## InAl4Sb5 in Imm2
hybrid DFT (HSE06) results
calculated band gap Eg: 1.60 eV

## trigonal Li₂UF₆ in P3̄1m, No. 162
r2SCAN+U results
principal EFG component Vzz at the Li site: -0.02 ×10²¹ V/m²
quadrupole asymmetry parameter for lithium: 0.00
magnitude of the Li quadrupole coupling constant: 0.019 MHz
highest nuclear quadrupole resonance frequency of lithium: 0.009 MHz
principal EFG component Vzz at the F site: 3.18 ×10²¹ V/m²
quadrupole asymmetry parameter for fluorine: 0.20

## monoclinic Tb₃Si₂S₈I in C2/c, No. 15
DFT (r2SCAN) results
average net Bader charge per Tb atom: 2.00 e
average net Bader charge per Si atom: 2.73 e
average net Bader charge per S atom: -1.36 e
average net Bader charge per I atom: -0.59 e

## LuScCoSi2 in C2/m
DFT (r2SCAN) results
number of electrons in occupied 3d states per Co atom: 8.0
Co 3d-band center vs. EF (occupied states): -1.99 eV
number of electrons in occupied 3p states per Si atom: 3.1
Si 3p-band center vs. EF (occupied states): -3.21 eV

## tetragonal CrZn₈ in I4/mmm, No. 139
DFT (r2SCAN) results
spontaneous magnetization: 0.33 T
DOS spin polarization at EF: -2 %

## CaYAgSe3 in C2/m
r2SCAN shifted to the HSE06 gap results
principal refractive index at 589 nm (15° from a): 2.85
refractive index for 589 nm light polarised parallel to the b-axis: 2.92
index of refraction at 589 nm for light polarized 28° from the c-axis: 2.93

## triclinic KLi₂CuF₈ in P1̄, No. 2
DFT (r2SCAN) results
calculated band gap Eg: 0.49 eV

## monoclinic GdCrCl₆ in C2, No. 5
r2SCAN+U+rVV10 results
gadolinium site moment: 6.94 Bohr magnetons
chromium site moment: -2.74 Bohr magnetons